Calculations on the etch step (*Si)2(*SiH)CF + HF(g) → (*Si)(*SiH)CHF + *SiF (HF breaking the C-Si back bond; C in place of the reacting Si atom) on (100) silicon with a 2×1 dimer reconstruction and every dimer atom singly H-terminated (1.18 nm² slab model) with HSE06-D3(BJ)//r2SCAN+rVV10 (remark: not checked against measurements) yield an adsorption energy before reaction (negative if bound) of -0.33 eV and a reaction energy (from the separated reactants to the product) of -0.80 eV.
With rev-vdW-DF2//r2SCAN+rVV10, we obtain for the etch step (*O)3Si(OH) + HF(g) → (*O)2SiF(OH) + *OH (HF breaking the Si-O back bond, with a neighbouring group of the surface as the proton's relay) on a-SiO2 with 4.1 OH/nm² (initial d(Si–O) = 1.59, 1.61, 1.64, 1.65 Å at one Si site, 1.45 nm² supercell) (remark: not checked against measurements; one patch of a glass that a learned potential made; one site of one small amorphous model; the surface is metastable, as it has a lower form) an adsorption energy before reaction (negative if bound) of -0.73 eV, a reaction energy (from the separated reactants to the product) of -1.23 eV and a reaction energy (from the separated reactants to the product, at the best site found) of -1.34 eV.